hexagonal KICl<sub>2</sub> in P6<sub>3</sub>/mmc by DFT-PBEsol → ε(0) 5.6
rhombohedral ThLiNS in R-3m by DFT (r2SCAN) → ε(0) 16.2